Calculated properties

fcc Ir Σ11 (113)[1-10] symmetric tilt grain boundary containing Cr solute, most stable site, solute coverage of 1 atom per 0.86 nm²
functional: r2SCAN
d_min(Cr-Ir) at the Cr solute: 2.64 Å
Bader charge of the Cr solute: 1.13 e
Hirshfeld magnetic moment of the Cr solute: 2.19 Bohr magnetons
atomic volume of the Cr solute (Voronoi): 13.8 Å³